First-principles data

[DFT-HSE06] ScNbRu4 (F-43m): compression modulus = 251 GPa
[PET-OMat-S (machine-learned potential)] MgCd2SSe2 (P3m1): compression modulus = 63 GPa